Compound; Space group; Case; Functional; Remark; Result
WNb2Si2; P4/mbm; -; hybrid DFT (HSE06); -; ΔEf -0.58 eV per atom
CaZnAsH; R-3m, rhombohedral; -; PET-MAD-S 1.6 (machine-learned potential); -; lowest ω_opt(Γ) (< 0 if imaginary) 77.54 cm⁻¹
Cu2GeS2Se; Imm2; -0.5% biaxial strain in the (001) plane; HISS; -; "total energy per atom referenced to zero strain 0.303 meV per atom; average in-plane stress (tensile positive) -0.500 GPa"
ScInBiO2; I4mm; +1.2% biaxial strain in the (001) plane; DFT-PBEsol; without LO-TO splitting; maximum zone-center phonon frequency (no LO-TO splitting) 532 cm⁻¹
SrAs2Se4; P1, triclinic; -; DFT-PBEsol; doubtful; "average ε∞ 9.748; long-wavelength index of refraction (isotropic average) 3.122"
Hf2Ge; I4/mcm, tetragonal; (001) plane strained biaxially by -3%, remaining dimensions unchanged; DFT (r2SCAN); -; "DOS within ~0.2 eV of EF 0.376 states/eV per atom; total energy per atom referenced to zero strain 40.18 meV per atom; average in-plane stress (tensile positive) -11.89 GPa"
Ca2NiSbO6; Fm-3m; -; DFT (r2SCAN); -; ΔEf -2.06 eV per atom
BeHg2Zn2Se5; I-4m2, tetragonal; [100] axis strained uniaxially by -1.2%; DFT-PBEsol; -; lowest ω_opt(Γ) (< 0 if imaginary) 23.63 cm⁻¹
CuIn2; P4/mmm; -; AM05; -; "DOS within ~0.2 eV of EF 0.344 states/eV per atom; Fermi-surface average of vF 11.59 10⁵ m/s"
CaMgF4; I41/a, tetragonal; -; DFT (r2SCAN); -; "lowest ω_opt(Γ) (< 0 if imaginary) 65.65 cm⁻¹; average ε∞ 2.084; long-wavelength index of refraction (isotropic average) 1.444; birefringence Δn (ne − no) 0.003"
2H-Ag; -; [0001], [11-20] shear strain component = +6.75%; DFT-PBEsol; without LO-TO splitting; maximum zone-center phonon frequency (no LO-TO splitting) 178 cm⁻¹
Sc2InBN4; R3m; -; DFT (r2SCAN); -; volume per atom 10.2 Å3/atom